DFT results

According to DFT-PBEsol, the (101) facet of CsHS (space group No. 87) (6.0 Å film) has a VBM depth below vacuum of 4.45 eV.
At the vdW-DF2 level, a neutral vacant copper site in a sheet of Cu₂CrS₄ (28-atom cell) shows a VBM depth below vacuum of 5.79 eV.
At the mBEEF level, the (010) facet of ThZrTiO₆ (space group No. 8) (7.8 Å film) shows a VBM depth below vacuum of 6.60 eV.
At the r2SCAN+D3(BJ) level, the (100) facet of NaLiSeO₄ (space group No. 82) (13.2 Å film) shows a VBM depth below vacuum of 7.78 eV.
At the DFT-r2SCAN level, the (101̄0) facet of CmCl₃ (space group No. 176) (12.7 Å film) shows a VBM depth below vacuum of 7.95 eV.
According to vdW-DF, the (101) facet of Li₆S₂Se (space group No. 139) (4.0 Å film) has a VBM depth below vacuum of 4.98 eV.
At the DFT-r2SCAN level, the (100) facet of Ba₂Y₂Ge₂O (space group No. 139) (4.6 Å film) shows a VBM depth below vacuum of 1.94 eV.
At the vdW-DF-cx level, the (010) surface of Bi2InO4F (space group C2/m) (8.5 Å film) shows a VBM depth below vacuum of 5.54 eV.